DFT results

Cu2CdGeTeS3 in C2 by HSE06 → volume 22.1 Å³ per atom
Ag2SiTe2S in #36 by r2SCAN+rVV10 → volume 26.4 Å³ per atom
ZrSe5 in #63 by rev-vdW-DF2 → volume 26.2 Å³ per atom
Zr5CuPb3 in P63/mcm by r2SCAN → volume 21.9 Å³ per atom